DFT results

LDA predicts that Ti-doped t-Hf0.5Zr0.5O2 (P42/nmc, 3.12% Ti on cation sites) (zero stress, one Zr16Hf15TiO64 special quasirandom structure (SQS)) (remark: the same calculation in r2SCAN+rVV10 missed its lab check) has an energy referenced to the polar Pca21 structure of 34.2 meV per formula unit.

r2SCAN+rVV10 gives antipolar orthorhombic (Pbca) ZrO2 with Yb on 6.25% of the cation sites and compensating vacancies on 1.56% of the O sites (stress-free, one quasi-random Zr30Yb2O63 cell) (remark: not checked against measurements) an energy referenced to the polar Pca21 structure of -9.6 meV per formula unit.

r2SCAN+rVV10 gives tetragonal (P42/nmc) Hf0.5Zr0.5O2 with Gd on 12.5% of the cation sites and compensating vacancies on 3.12% of the O sites (stress-free, one quasi-random Hf14Zr14Gd4O62 cell) (remark: this method missed its lab check; the tetragonal cell is distorted, and is tetragonal only on average; nearer to cubic than to tetragonal) an energy referenced to the polar Pca21 structure of -26.2 meV per formula unit.

HSE06 on r2SCAN+rVV10 geometries gives antipolar orthorhombic (Pbca) Hf0.5Zr0.5O2 with Y on 12.5% of the cation sites, Ce on 6.25% of the cation sites and compensating vacancies on 3.12% of the O sites (stress-free, one quasi-random Hf13Zr13Y4Ce2O62 cell) (remark: not checked against measurements; the polar phase is strongly distorted; a more distorted form of the stress-free polar phase is lower) an energy referenced to the polar Pca21 structure of 13.0 meV per formula unit.

r2SCAN gives tetragonal P42/nmc ZrO2 co-doped with Nb on 3.12% of cation sites and N on 1.56% of anion sites (zero stress, one Zr31NbO63N special quasirandom structure (SQS)) (remark: the same calculation in r2SCAN+rVV10 missed its lab check) an energy referenced to the polar Pca21 structure of 27.7 meV per formula unit.

r2SCAN predicts that HfO2:Al,Ti (P21/c monoclinic), Al on 6.25% and Ti on 3.12% of cation sites, compensating vacancies on 1.56% of O sites (zero stress, one Hf29Al2TiO63 special quasirandom structure (SQS)) (remark: not checked against measurements) has an energy referenced to the polar Pca21 structure of -54.0 meV per formula unit.

PBEsol gives Zn:HfO2 in the antipolar Pbca phase, 9.38 cation% Zn, with compensating V_O on 4.69% of O sites (zero stress, one Hf29Zn3O61 special quasirandom structure (SQS)) (remark: not checked against measurements) an energy referenced to the polar Pca21 structure of -10.1 meV per formula unit.

r2SCAN gives calcium-doped Hf0.5Zr0.5O2, monoclinic P21/c polymorph, 6.25% cation-site substitution, 3.12% of O sites vacant as compensation (zero stress, one Hf15Zr15Ca2O62 special quasirandom structure (SQS)) (remark: not checked against measurements) an energy referenced to the polar Pca21 structure of -40.8 meV per formula unit.

r2SCAN+rVV10 gives t-ZrO2 (space group P42/nmc) with 6.25% Mo on the cation sublattice and 3.12% compensating cation vacancies per cation site (zero stress, one Zr29Mo2O64 special quasirandom structure (SQS)) (remark: this method missed its lab check) an energy referenced to the polar Pca21 structure of -2.0 meV per formula unit.

PBEsol predicts that P21/c Hf0.5Zr0.5O2 with 3.12% of the cations replaced by La and 3.12% by Ta (zero stress, one Hf15Zr15LaTaO64 special quasirandom structure (SQS)) (remark: not checked against measurements) has an energy referenced to the polar Pca21 structure of -46.9 meV per formula unit.

r2SCAN+rVV10 gives antipolar orthorhombic (Pbca) ZrO2 with Ge on 6.25% of the cation sites, with the dopants filling adjacent cation planes in turn, normal to the polar phase's b axis (stress-free, Zr30Ge2O64 cell) (remark: not checked against measurements) an energy referenced to the polar Pca21 structure of 11.0 meV per formula unit.

r2SCAN gives antipolar orthorhombic HfO2 (Pbca) with 6.25 cat.% Al, 3.12 cat.% Si and charge-compensating oxygen vacancies (1.56% of O sites) (zero stress, one Hf29Al2SiO63 special quasirandom structure (SQS)) (remark: not checked against measurements) an energy referenced to the polar Pca21 structure of 9.7 meV per formula unit.

r2SCAN+rVV10 gives Sn-doped t-ZrO2 (P42/nmc, 18.8% Sn on cation sites) (zero stress, one Zr26Sn6O64 special quasirandom structure (SQS)) (remark: this method missed its lab check) an energy referenced to the polar Pca21 structure of 20.4 meV per formula unit.

r2SCAN+rVV10 predicts that indium-doped Hf0.5Zr0.5O2, monoclinic P21/c polymorph, 12.5% cation-site substitution, 3.12% of O sites vacant as compensation (zero stress, one Hf14Zr14In4O62 special quasirandom structure (SQS)) (remark: not checked against measurements) has an energy referenced to the polar Pca21 structure of -30.8 meV per formula unit.

r2SCAN+rVV10 predicts that Nd-doped, O-deficient tetragonal HfO2 (P42/nmc) with Nd on 6.25% of cation sites and compensating vacancies on 1.56% of O sites (zero stress, one Hf30Nd2O63 special quasirandom structure (SQS)) (remark: this method missed its lab check; the tetragonal cell is distorted, and is tetragonal only on average) has an energy referenced to the polar Pca21 structure of 31.6 meV per formula unit.

PBEsol gives non-polar orthorhombic ZrO2 (space group Pbcn) co-doped with 6.25 cat.% In and 6.25 cat.% Ta (zero stress, one Zr28In2Ta2O64 special quasirandom structure (SQS)) (remark: not checked against measurements) an energy referenced to the polar Pca21 structure of 82.7 meV per formula unit.